First-principles data

| Crystal | Case | Method | Remark | Result |
|---|---|---|---|---|
| Si vacancy with added 2 H near the interface of nitrided SiO2 on 4H-SiC(11-20) | interface 1, 2.2 Å inside the 4H-SiC | DFT (r2SCAN) | one site in one model; a broken-symmetry spin state; not checked against measurements | binding energy of 2 H relative to free atoms (positive = bound), in charge state -1 before and after 8.53 eV |
| an O vacancy with added 2 H near the interface of HfO2/SiO2 on Si0.75Ge0.25(001) strained to Si | 1.3 Å into the amorphous SiO2 from interface 1, the upper (001) face of Si0.75Ge0.25 against SiO2 | hybrid DFT (HSE06) | one site in one model; not checked against measurements | binding energy of 2 H relative to free atoms (positive = bound), in charge state +2 before and after 4.80 eV; binding energy of 2 H relative to free atoms (positive = bound), in charge state 0 before and after 5.94 eV; E_bind (positive = bound) referenced to 2 H atoms in vacuum, E_F = E_V of Si0.75Ge0.25 5.94 eV; binding energy relative to 2 free H atoms (positive if bound), Fermi level at mid-gap of Si0.75Ge0.25 5.94 eV; binding energy relative to 2 free H atoms (positive if bound), Fermi level at the CBM of Si0.75Ge0.25 5.94 eV |
| V_O with 2 added H near the a-ZrO2/a-SiO2 interface | in the amorphous ZrO2, 1.2 Å away from interface 1 | hybrid DFT (HSE06) | one site in one model; the defect moves or rebonds away from this site; a lower structure may be missing; not checked against measurements | binding energy of 2 H relative to free atoms (positive = bound), in charge state +2 before and after 3.94 eV |
| Si vacancy with 2 added H atoms near the Si2N2O/Si(001) interface | at a depth of 3.5 Å in the Si from interface 1 | hybrid DFT (HSE06) | one site in one model; a nearby site is lower; a lower state of another sort isn't counted; a broken-symmetry spin state; not checked against measurements | binding energy of 2 H relative to free atoms (positive = bound), in charge state -1 before and after 6.57 eV |
| missing oxygen atom with 2 added hydrogen atoms near the Si(001)/HfO2 interface | d = 6.5 Å from interface 1 (upper Si(001)/a-HfO2 interface) into amorphous HfO2 | hybrid DFT (HSE06) | one site in one model; not checked against measurements | binding energy of 2 H relative to free atoms (positive = bound), in charge state 0 before and after 5.77 eV; binding energy relative to 2 free H atoms (positive if bound), Fermi level at the CBM of Si 5.53 eV |
| V_O carrying 2 extra H atoms near the amorphous SiO2/orthorhombic Hf0.5Zr0.5O2(100) interface | in the amorphous SiO2, 5.7 Å away from interface 1 | HISS | one site in one model; not checked against measurements | binding energy of 2 H relative to free atoms (positive = bound), in charge state 0 before and after 6.17 eV; binding energy (positive if bound) relative to 2 free H atoms (Fermi level at the CBM of orthorhombic Hf0.5Zr0.5O2) 6.17 eV |
| V_O–2H complex near the interface of SiO2 on the polar GaN faces | interface 1, GaN (0001) (Ga face)/amorphous SiO2, d = 2.5 Å into the SiO2 | hybrid DFT (HSE06) | one site in one model; not checked against measurements | binding energy of 2 H relative to free atoms (positive = bound), in charge state 0 before and after 5.05 eV; binding energy relative to 2 free H atoms (positive if bound), Fermi level at the CBM of GaN 5.05 eV |
| V_O carrying 2 extra H atoms near the amorphous Al2O3/orthorhombic Hf0.5Zr0.5O2(100) interface | in the amorphous Al2O3, 0.0 Å away from interface 1 | HISS | one site in one model; a lower structure may be missing; the passivant doesn't stay bonded at the defect; a nearby site is lower; a lower state of another sort isn't counted; its depth differs with its charge; not checked against measurements | binding energy (positive if bound) relative to 2 free H atoms (Fermi level at the VBM of orthorhombic Hf0.5Zr0.5O2) 11.95 eV; binding energy (positive if bound) relative to 2 free H atoms (Fermi level at mid-gap of orthorhombic Hf0.5Zr0.5O2) 5.50 eV |
| V_O + 2H defect close to the a-Al2O3/1L-WSe2 interface | in the amorphous Al2O3, 1.7 Å away from interface 1 | r2SCAN+rVV10 | one site in one model; not checked against measurements | binding energy of 2 H relative to free atoms (positive = bound), in charge state 0 before and after 5.20 eV; binding energy (positive if bound) relative to 2 free H atoms (Fermi level at mid-gap of monolayer WSe2) 5.20 eV; binding energy (positive if bound) relative to 2 free H atoms (Fermi level at the CBM of monolayer WSe2) 5.20 eV |
| O-vacancy–2H complex near the interface of an Al2SiO5 overlayer on GaN(0001) | interface 1, GaN (0001) (Ga face)/amorphous Al2SiO5, d = 0.8 Å into the Al2SiO5 | DFT (r2SCAN) | one site in one model; a lower structure may be missing; not checked against measurements | binding energy of 2 H relative to free atoms (positive = bound), in charge state +2 before and after 6.11 eV; binding energy relative to 2 free H atoms (positive if bound), Fermi level at mid-gap of GaN 6.11 eV |
| V_O with 2 added H near the a-ZrO2/a-Al2O3 interface | in the amorphous Al2O3, 0.1 Å away from interface 1 | hybrid DFT (HSE06) | one site in one model; a nearby site is lower; a lower state of another sort isn't counted; not checked against measurements | binding energy of 2 H relative to free atoms (positive = bound), in charge state 0 before and after 6.13 eV |
| Si vacancy with added 2 H near the interface of HfO2/SiO2 on Si(001) | 3.0 Å deep in Si, interface 1, top SiO2/Si(001) interface | hybrid DFT (HSE06) | one site in one model; not checked against measurements | binding energy of 2 H relative to free atoms (positive = bound), in charge state -2 before and after 5.54 eV; binding energy relative to 2 free H atoms (positive if bound), Fermi level at the CBM of Si 5.85 eV |
| an O vacancy with added 2 H near the interface of amorphous SiO2 on amorphous InGaZnO4 (model 2) | 1.3 Å into the amorphous InGaZnO4 from interface 2 | HISS | one site in one model; its depth differs with its charge; not checked against measurements | passivation energy gain relative to 2 free H atoms (positive = bound), for the Fermi level at E_C in a-InGaZnO4 5.27 eV |
| an O vacancy with added 2 H near the interface of Hf0.5Zr0.5O2/SiO2 on Si(001) | 0.1 Å into the amorphous Hf0.5Zr0.5O2 from interface 2, the first interface of SiO2 with Hf0.5Zr0.5O2 | DFT (r2SCAN) | one site in one model; includes a wider rearrangement of the stack; not checked against measurements | binding energy of 2 H relative to free atoms (positive = bound), in charge state 0 before and after 5.61 eV; binding energy relative to 2 free H atoms (positive if bound), Fermi level at the CBM of Si 5.61 eV |
| O vacancy with 2 H atoms added near the interface between amorphous Al2O3 and β-Ga2O3(-201) | β-Ga2O3, 3.3 Å from interface 1 | HISS | one site in one model; includes a wider rearrangement of the stack; its depth differs with its charge; not checked against measurements | binding energy of 2 H relative to free atoms (positive = bound), in charge state +2 before and after 6.02 eV; binding energy (positive if bound) relative to 2 free H atoms (Fermi level at mid-gap of β-Ga2O3) 6.02 eV |
| V_N–2H complex near the interface of Si3N4 on the polar GaN faces | interface 1, GaN (0001) (Ga face)/amorphous Si3N4, d = 1.5 Å into the Si3N4 | hybrid DFT (HSE06) | one site in one model; the defect moves or rebonds away from this site; its rebonding leaves an atom further out short of a bond; not checked against measurements | binding energy of 2 H relative to free atoms (positive = bound), in charge state 0 before and after 4.98 eV |
| a regular Sn-Al bond with added 2 H near the interface of amorphous Al2O3 on SnO(001) | 0.7 Å into the SnO from interface 1 | HISS | one site in one model; not checked against measurements | binding energy of 2 H relative to free atoms (positive = bound), in charge state 0 before and after 3.21 eV |
| single oxygen vacancy with 2 extra H near the amorphous HfO2/amorphous SiO2 heterointerface (model 2) | in the amorphous HfO2, 0.3 Å away from interface 1 | DFT (r2SCAN) | one site in one model; a lower structure may be missing; includes a wider rearrangement of the stack; its depth differs with its charge; not checked against measurements | binding energy of 2 H relative to free atoms (positive = bound), in charge state +2 before and after 4.72 eV; binding energy against dissociation into 2 free H atoms (positive = bound), at E_F = E_V + E_g/2 of amorphous HfO2 4.72 eV |